Computed values

Formula & Symmetry & Case & Method & Uppermost filled 4f level position calculated with r2SCAN + Hubbard U [eV] & Bottom of the unoccupied 4f states (r2SCAN+U) [eV] \\
\hline
Gd3Si2O8Br & Ima2 & U: 5, valence: 3 & r²SCAN+U, with Gd³⁺ and U = 5 eV & -5.0 & 6.0 \\
Gd2Mo3O12 (gadolinium molybdate) & P-421m & U: 5, valence: 3 & r²SCAN+U, with Gd³⁺ and U = 5 eV & -4.3 & 7.1 \\